Computed values

Q: What does r²SCAN+U give for Sr8Mn8O21 (P2/m)?
A: The net magnetic moment is 0.00 μB/atom.

Q: What does r²SCAN+rVV10 give for AsSeZr (No. 129)?
A: The volume is 19.7 Å³/atom.

Task: estimate the r2SCAN result for Eu2BiO2 (europium bismuth oxide) (No. 139).
Answer: formation energy -2.42 eV/atom

Q: What does PBE give for C3OTh4 (No. 221)?
A: The volume is 18.6 Å³/atom.